Simulation summary

Calculations on trigonal BaInGeH in #156 with DFT-PBEsol yield a cell volume per atom of 23 Å^3/atom.
Calculations on AuIn2Pd2Sb in R-3m with PET-OMAD-S (machine-learned potential) yield a cell volume per atom of 20 Å^3/atom.